Simulation summary

Compound  Symmetry  Theory  Ru quadrupolar coupling constant CQ (absolute value) [MHz]  max. NQR freq. (Ru) [MHz]
Ca2RuIr3Si4  No. 115  r²SCAN  113  33.8